Task: estimate the RPBE//r2SCAN+rVV10 result for the reaction O-SiCl3* + NH3 → O-SiCl2(NH2)* + HCl (co-reactant's ligand exchange; following O-H* + SiCl4 → O-SiCl3* + HCl; the grafted Si is bonded to one O of the surface) on hydroxylated α-cristobalite SiO2(101) with 4.9 single silanols per nm² (1.63 nm² cell) (remark: not checked against measurements; that state lies past the path's highest saddle).
Answer: precursor-state adsorption energy before reaction (negative = bound) -0.11 eV

Task: estimate the B3LYP-D4/C-PCM with no outer waters result for [TaO(H3SiO4)(OH)3(H2O)]⁻ in aqueous solution (distorted octahedral, singlet, ligand bound by 1 O, protonated at O ×3; ligand, in any protonation state: silicate).
Answer: bond length r(O-H) at the H bearing the most positive charge 0.969 Å, zero-point energy 299.5 kJ mol⁻¹ and number of atoms directly bonded to the tantalum atom 6

Q: What does ωB97M-V//r2SCAN+rVV10 give for B2H6 on a Si(100)-(2×1) slab whose dimers each hold one NH2 and one H, with all NH2 on the same side of the row (coverage 0.85 per nm², intact) (remark: not checked against measurements)?
A: The adsorption energy (negative if bound) is -0.25 eV.

Q: What does CCSD(T)//ωB97X-D3(BJ) give for the electron-induced loss of a singly charged oxygen cation from gas-phase PtO(OH) leaving neutral Pt(OH) and 2 free electrons (remark: not checked against measurements; some of this molecule's thresholds have a large triples correction; spin-contaminated)?
A: The thermochemical reaction threshold ΔE(0 K) is 17.93 eV.

Task: estimate the LC-ωPBE-D3(BJ)/SMD//B3LYP-D4 result for the aqueous cleavage of the Si-O bond of Si(OSiH3)F2-OSiH3 (a cluster model of SiO2) by water (helped by ethylenediamine) (3 further explicit waters, etchant at 1 mol/L, associative path) (remark: this method missed its lab check).
Answer: Gibbs energy of activation at 25 °C taken as the largest increase from the reactants or any preceding minimum 47.7 kJ mol⁻¹ and common logarithm of the transition-state theory (TST) rate per bond per second in 1 molar etchant at 25 °C 4.4

Q: What does r2SCAN ΔSCF on r2SCAN+rVV10 geometries give for a Mo atom (bonded to 6 F) of intact adsorbed MoF6 on bare NiSi (010) substrate (Pnma axes, b < a, c) (coverage 0.89 per nm²) (remark: not checked against measurements; the thin slab distorts; the surface is metastable, as it has a lower form; partly dissociated, with a bond stretched by over 18%; at best metastable, as a reacted form is lower; about the mean of a spin-split line; less sure for a transition metal in a compound)?
A: The Mo 3d5/2 chemical shift from molybdenum bonded to 6 F in the free MoF6 molecule, vacuum-referenced by adding the adsorbate-free surface's work function is -9.33 eV, the Mo 3d5/2 binding-energy shift excluding final-state relaxation, with the pre-adsorption surface work function added (reference: Mo bonded to 6 F in gas-phase MoF6) is -5.14 eV and the relaxation contribution to the Mo 3d5/2 chemical shift relative to Mo bonded to 6 F in the free MoF6 molecule, after addition of the adsorbate-free substrate's work function is -4.19 eV.

Q: What does DFT (PBEsol) give for Y-substituted polar orthorhombic ZrO2 with Y on 6.25% of cation sites and 1.56% of the O sites vacant to compensate it ((111) film at +2% biaxial strain, one quasi-random Zr30Y2O63 cell, uniform polarization reversal with the polar and spacer layers swapping roles) (remark: the same calculation in r2SCAN+rVV10 missed its lab check; real films switch at far lower fields)?
A: The intrinsic coercive field for forward switching, from the steepest slope of the energy path is 4.9 MV/cm and the intrinsic coercive field from the maximum slope of the switching path, backward is 2.8 MV/cm.

Task: estimate the RPBE on rescaled r2SCAN geometries result for the Ti-F pair (Ti on Al's site and interstitial F) in CuAl2 (I4/mcm) (θ phase structure, 96-site supercell) (remark: not checked against measurements; the interaction reaches far, so further shells and periodic images may matter).
Answer: Eb of the most stable configuration found (Eb > 0 for attraction) 0.155 eV

Q: What does r2SCAN with half a core hole give for an O atom (neighbours Ga at 1.82 Å (which has 4 O), Zn at 1.94 Å (4 O), In at 2.04 Å (4 O)) in low-density a-InGaZnO4 model with ρ = 4.75 g·cm⁻³ (defect-free, quenched sample 2, 1 eV broadening, energy scale calibrated to ZnO's measured peak) (remark: such values missed their lab check; a learned potential made the glass)?
A: The leading-edge position of the O K-edge XAS at σ_abs = 0.25 Mb is 531.65 eV, the normalized first moment of the O K-edge XAS spectrum over 528–548 eV is 539.03 eV, the oxygen K-edge absorption peak energy (1st of 2 peaks) is 537.5 eV and the E_peak (O K-edge XAS, 2nd of 2 peaks) is 542.1 eV.

Q: What does DFT (r2SCAN) give for RuAl2 (I4/mmm, #139)?
A: The lattice parameter a is 3.123 Å and the c lattice constant is 8.445 Å.

Q: What does RPBE//r2SCAN+rVV10 give for (tert-butyl)(dimethylamino)dimethylsilane adsorbed on pristine Cu(111) (0.88 nm² cell) (remark: not checked against measurements)?
A: The adsorption energy for molecular (undissociated) adsorption, negative if favourable is 0.47 eV.

Task: estimate the DFT (r2SCAN) result for a native N interstitial in wurtzite GaN (charge 0, Cs symmetry, local vibrational mode: the 4th highest of 4, in a phonon gap) (remark: its lab check passed, but had no case like this).
Answer: ν_harm(¹⁵N) − ν_harm(¹⁴N) for isotopic substitution of the defect N -3.0 1/cm

Q: What does DFT (r2SCAN) give for F-substituted beta-Ga2O3 (C2/m, O-site fraction 1.67%, dopant concentration 9.5×10²⁰ cm⁻³) (periodic array of neutral dopants, site beside 3 Ga (1 of them tetrahedral), at the undoped r2SCAN lattice, site symmetry m, no spin-orbit coupling) (remark: not checked against measurements; another form is close in energy, and other methods may prefer it)?
A: The EF − EC (rigid-band approximation, undoped host at the same electron concentration) is 1.043 eV and the density of states at EF with the host bands unperturbed and EF shifted to give the same electron concentration is 1.7e+21 per eV per cm³.

Task: estimate the HSE06-D3//r2SCAN+rVV10 result for HCl adsorbed on hydroxylated rutile SnO2(110), with 4.7 terminal OH and 4.7 bridging OH per nm² (coverage 0.78 per nm², intact) (remark: not checked against measurements; depends on the slab's thickness; at best metastable, as a reacted form is lower in r2SCAN+rVV10).
Answer: adsorption energy (negative if bound) -0.55 eV

Q: What does RPBE//rev-vdW-DF2 give for surface decomposition of SiH2Cl* to SiHCl* + H* on the Si termination of NbSi2(10-12)?
A: The activation energy (Ea) relative to the adsorbed reactant state is 0.05 eV.

Task: estimate the r2SCAN on HSE06 geometries result for a F interstitial in bixbyite In2O3 (charge 0, spin 1/2, about C1 symmetry, nucleus: In with 6 O at 2.12 to 2.27 Å, 2.27 Å from the atom with the most spin).
Answer: quadrupolar coupling constant CQ of ¹¹⁵In 121 MHz and Voronoi spin population of the atom -0.004 electrons

Q: What does DFT (LDA) give for tetragonal (P42/nmc) Hf0.5Zr0.5O2 with Al on 6.25% of the cation sites and Ta on 6.25% of the cation sites (stress-free, one quasi-random Hf14Zr14Al2Ta2O64 cell) (remark: the same calculation in r2SCAN+rVV10 missed its lab check; the tetragonal cell is distorted, and is tetragonal only on average)?
A: The E − E_Pca2_1 is 17.2 meV per formula unit.

Task: estimate the CCSD(T)//PBE0-D3(BJ) result for the gas-phase reaction SiMe3(OMe) → SiMe3 + OMe (remark: not checked against measurements).
Answer: reaction enthalpy for bond cleavage at 298 K 494.7 kJ mol⁻¹

Q: What does r2SCAN+rVV10 give for the reaction Si-C + HF → Si-F + H-C of one molecule with one Si-C bond in hydrogenated amorphous SiCN with 39 atomic percent hydrogen (simulated as Si36N22C28H54) (at one 1.89 Å bond picked as typical, with the attacked Si bonded to 3 N and 1 C, and the leaving C to 2 H and 2 Si at angles of 107°, 110° and 115° to the bond) (remark: not checked against measurements; the glass is a bond-switching model)?
A: The E(pre-reaction complex) − E(empty glass) − E(free molecule) is -0.41 eV.

Q: What does B3LYP-D4/C-PCM give for the second intermediate in the aqueous cleavage of the Si-O bond of Si(OSiH3)2F-OSiH3 (a cluster model of SiO2) by HF with acetic acid (3 further explicit waters, etchant at 1 mol/L, its parts already together, associative path; at this point: adduct)?
A: The distance between the central Si and the leaving O is 1.903 Å.

Q: What does DFT (r2SCAN) give for glide by [0001] on the (11-20) slip plane of HfB2 (P6/mmm, #191) (between atomic planes 1.57 Å apart) (remark: not checked against measurements)?
A: The γus (normal relaxation only) is 3542 mJ/m², the normalized displacement at the GSFE curve maximum, with atoms relaxed only normal to the fault plane is 0.37 and the ideal shear strength (atoms relaxed only normal to the slip plane) is 48.95 GPa.

Q: What does PBEsol + Landauer transport give for O interstitial at the asymmetric 86° (8 -9 1 5)/(4 -3 -1 -15) grain boundary in hcp Ru (site ranked 42 of 143 from the most stable by a learned potential, 0.97 solute atoms per nm²) (remark: the same calculation in r2SCAN missed its lab check on pure metals' clean boundaries)?
A: The increase in resistance-area product over the clean boundary is 0.029 fΩ m², the specific resistance is 0.845 fΩ m², the electron reflection coefficient R (mean), (8 -9 1 5) side incidence is 55.1 %, the electron reflection coefficient R (mean), (4 -3 -1 -15) side incidence is 60.9 % and the ballistic Landauer conductance per unit area is 0.6861 ×10¹⁵ S/m².

Task: estimate the r2SCAN + dilute-defect thermodynamics with r2SCAN vibrations result for a native Al interstitial in Al2Lu (Fd-3m, #227) (Al-Al dumbbell on Al's site, oriented about ⟨10-1⟩) (remark: not checked against measurements).
Answer: log10 of the equilibrium defect site fraction (per lattice site) at 400 °C, on-stoichiometry -29.2, log₁₀ of the thermal-equilibrium defect concentration per lattice site at 400 °C for an 0.2 at.% Al excess -26.2 and log₁₀ of the thermal-equilibrium defect concentration per lattice site at 400 °C for an 0.2 at.% Lu excess -32.2

Task: estimate the DFT (r2SCAN) result for Al2O3 (R-3c, #167) (corundum-type structure, in biaxial tension in (0001), equal strains in the plane, free along its normal) (remark: past the first instability in r2SCAN).
Answer: mean in-plane true stress σ∥ (biaxial ε = 16%) 54.8 GPa, mean in-plane true stress σ∥ (biaxial ε = 18%) 55.4 GPa, mean in-plane true stress σ∥ (biaxial ε = 19.1%) 55.2 GPa, mean in-plane true stress σ∥ (biaxial ε = 19.6%) 55.0 GPa, mean in-plane true stress σ∥ (biaxial ε = 20%) 54.7 GPa and mean in-plane true stress σ∥ (biaxial ε = 20.5%) 54.2 GPa

Task: estimate the scalar-relativistic r2SCAN result for an isolated pair of neutral Mg and As atoms (lowest electronic state found, head-on collision, by centre-of-mass energy) (remark: not checked against measurements).
Answer: distance of closest approach at 1 eV 1.935 Å, distance of closest approach at 3 eV 1.778 Å, distance of closest approach at 10 eV 1.515 Å, distance of closest approach at 30 eV 1.202 Å, distance of closest approach at 100 eV 0.902 Å and distance of closest approach at 300 eV 0.684 Å

Q: What does PBEsol + Boltzmann transport with electron-phonon scattering give for ScAg2In (Fm-3m, #225) (remark: the same calculation in r2SCAN missed its lab check)?
A: The phonon-limited electrical resistivity at 295 K is 19.4 μΩ-cm and the λ_mfp at 295 K, from ρλ/ρe-ph is 7.57 nm.

Task: estimate the r2SCAN+rVV10 result for orthorhombic antipolar Hf0.5Zr0.5O2 (space group No. 61, Pbca) containing neodymium on 12.5% of its cation sites and charge-balancing oxygen vacancies on 3.12% of its O sites (stress-free, one quasi-random Hf14Zr14Nd4O62 cell).
Answer: ECN of O 3.3 and average bond length lav of O 2.148 Å

Q: What does RPBE ΔSCF on r2SCAN+rVV10 geometries give for a surface Ir atom (bonded to 9 Ir, and to N and Si of the adsorbate; level with the adsorbate-free surface's top heavy atom) beside reacted trisilylamine (split into H3NSi3 (on Ir) and 6 × H (on Ir)) on bare Ir(111) surface (coverage 0.98 per nm²) (remark: its lab check passed, but had no case like this; other products may be lower)?
A: The iridium 4f7/2 electron binding energy below the Fermi level after calibration against a single experimental peak is 60.79 eV and the binding energy offset of the iridium 4f7/2 photoemission peak from the substrate's own peak is -0.02 eV.

Task: estimate the optB86b-vdW on r2SCAN geometries result for Ag migration by the vacancy mechanism in MoSi2 (I4/mmm) (on Mo's site, paired with a vacancy of Mo, rich limits set by the pure elements or spontaneous vacancies, ignoring other compounds) (remark: the same calculation in r2SCAN missed its lab check; may not be converged with the cell's size; an upper bound; diffusion in real samples may be far faster).
Answer: activation energy of diffusion with equilibrium vacancies, Mo-rich 9.37 eV and activation energy of diffusion with equilibrium vacancies, Si-rich 7.99 eV

Task: estimate the TASK on r2SCAN geometries result for the CTB on (111) in ZnSe (F-43m, #216) (a rotation twin, under 2% compressive biaxial strain in the plane, repeated every 36 Å) (remark: not checked against measurements; a shift away from the gap comes only from the repetition).
Answer: calculated bandgap narrowing -0.003 eV, valence-band offset relative to the perfect crystal (positive when the edge is higher) 0.002 eV and CBM shift relative to the perfect crystal 0.005 eV

Task: estimate the r2SCAN+rVV10 result for Ni adsorbed on free-standing single-layer h-BN.
Answer: equilibrium charge state at midgap 0.00 e

Task: estimate the rev-vdW-DF2 result for an ordered monolayer of the sulfonic acid C8H18O3S (R-SO3H → RSO3* + ½ H2, R = octyl) on clean cobalt (0001) surface (4.76 molecules per nm², 1 per cell).
Answer: gauche defect count of the molecular tails 0 per cell, average number of bonds to the surface 2 per molecule and average O–Co bond length (molecule–surface) 2.00 Å